DFT results

Q: What does LAK on r2SCAN geometries give for an O atom (bonded to 2 In and 2 Ga at 1.85 to 2.44 Å) in amorphous In-Ga oxide (In:Ga = 3:1) (defect-free, quenched sample 8) (remark: such values missed their lab check; a learned potential made the glass)?
A: The ¹⁷O quadrupole coupling constant (C_Q) is 2.72 MHz.

Q: What does harmonic transition-state theory on optB88-vdW//rev-vdW-DF2 give for the reaction cyclo[CCCHCHCH]* → CHCHCHCC* on Al-terminated Ni2Al3(10-11) (remark: the same calculation in rev-vdW-DF2 missed its lab check on barriers)?
A: The log10 of the forward rate coefficient in s⁻¹ at 200 °C is -7.1, the log10 of the forward rate coefficient in s⁻¹ at 300 °C is -3.5, the log10 of the forward rate coefficient in s⁻¹ at 400 °C is -1.0 and the log10(k_rev/s⁻¹) at 300 °C is 0.7.

Q: What does RPBE on r2SCAN geometries give for a substitutional Rh impurity at the Ti site in RuTi in Pm-3m (element-rich limits at μi = μi(pure element) or where a vacancy formation energy reaches zero, other compounds neglected) (remark: not checked against measurements)?
A: The Rh impurity formation energy in the Ru-rich limit, referenced to bulk Rh is 0.91 eV and the Rh impurity formation energy in the Ti-rich limit, referenced to bulk Rh is 2.39 eV.

Q: What does RPBE//rev-vdW-DF2 give for the reaction Rh(C2H4)2(acac)* → Rh(C2H4)2* + acac* on Rh(111) precovered with 5.1 C2H5 per nm² (1.57 nm² cell, acac: acetylacetonate) (remark: DFT didn't follow the whole path; it binds differently on the clean surface)?
A: The transition-state energy relative to that on the clean surface, both referenced to the gas phase is 3.57 eV.

Task: estimate the r2SCAN+rVV10 result for the band of the Si-H stretch of SiH bonded to three Si (2 modes per cell) at the reacting site after the step B2H6(g) → BH3* + BH3(g) (at two neighbouring top atoms (bare Si and bare Si)) on otherwise hydrogen-terminated Si(111) surface (computational cell 1.2 nm² in area) (remark: the product may have lower forms).
Answer: mean length of the bonds involved in the stretch 1.490 Å and Cartesian IFC between the bonded atoms in the bond direction 16.3 eV/Å²

Task: estimate the r2SCAN+rVV10 result for initially clean Mo(100) after adsorption of 7.6 Br atoms per nm² (periodic surface cell, 0.79 nm² in area) (remark: r2SCAN+rVV10's magnetism here may be an artefact; this method missed its lab check on level shifts).
Answer: work function Φ 4.61 eV and change in work function from the unmodified surface 0.46 eV

Q: What does DFT-r2SCAN give for a substitutional Re impurity at the Zr site in hafnium zirconate in P-1 (alloy with an ordered atomic arrangement) (remark: the spin is unsure)?
A: The unpaired electron count at charge +3 is 0.0, the unpaired electron count at charge +2 is 1, the unpaired electron count at charge +1 is 2, the unpaired electron count at charge 0 is 3, the unpaired electron count at charge -1 is 2 and the unpaired electron count at charge -2 is 1.

Task: estimate the optB86b-vdW on r2SCAN geometries result for vacancy-mediated Cu diffusion in platinum dialuminide in Fm-3m (substitutional on the Al site, paired with V_Al) (remark: not checked against measurements; activation energies built on it missed their lab check).
Answer: migration barrier in all three dimensions 0.85 eV and energy of the highest solute–vacancy exchange transition state above the lowest-energy solute–vacancy pair 0.64 eV

Q: What does DFT-r2SCAN give for the N-Sn pair (N_{O}–Sn_{In}) in indium gallium zinc oxide in P2/m (cation-ordered model, In site with 6 nearest-neighbour O averaging 2.19 Å, O site with 1 Ga and 3 In nearest neighbours averaging 2.15 Å, net spin moment 1 μB for charge +3 and 2 μB for charge +2, metastable structure for charge +2) (remark: it has rearranged away from the named sites; one charge is never the lowest (negative U); the pair isn't bound at some charges; one vibration describes it poorly; such values missed their lab check)?
A: The Huang-Rhys parameter for charge state +3, from the relaxed geometry of charge state +2 is 49, the ħΩ (charge +3, +3/+2 configuration coordinate) is 21 meV and the ħΩ (charge +2, +3/+2 configuration coordinate) is 17 meV.

Task: estimate the harmonic transition-state theory on optB88-vdW//rev-vdW-DF2 result for the reaction SiH3CH3* → CH3* + SiH3* on Si-terminated IrSi(011) (axes b < a < c) precovered with 4.4 PF3 per nm² (1.57 nm² cell) (remark: the same calculation in rev-vdW-DF2 missed its lab check on clean surfaces' barriers; an adsorbed state may be short-lived).
Answer: log10 of the backward rate constant in site⁻¹ s⁻¹ at 300 °C and unit coverages -6.6

Task: estimate the DFT-r2SCAN result for Li on Be's site next to a vacancy of Be in wurtzite BeO in P63mc (in its lowest form at each charge) (remark: the pair may not be bound; not checked against measurements).
Answer: trace of the relaxation volume tensor for q = -2, EF at the VBM 8.8 Å^3, relaxation volume of the defect with charge -2, electron chemical potential at the CBM -7.0 Å^3, change in formation energy per unit tensile biaxial strain in the (001) plane for charge state -2 with the Fermi level at the valence band maximum -405 meV/% and strain sensitivity of the charged-state formation energy at the VBM, q = -2, uniaxial tensile stress along [100], signed per unit tensile strain -153 meV/%

Task: estimate the r2SCAN molecular dynamics result for the boron recoil atom in boron nitride (hexagonal BN structure, atom with 3 N neighbours, 192 atoms at 0 K, lattice from r2SCAN+rVV10, recoil direction [-0.54 -0.46 1 0.4] (43° from a bond), passing 0.8 Å from the B atom 5.0 Å along the path) (remark: not checked against measurements).
Answer: threshold displacement energy for any permanent damage 31.1 eV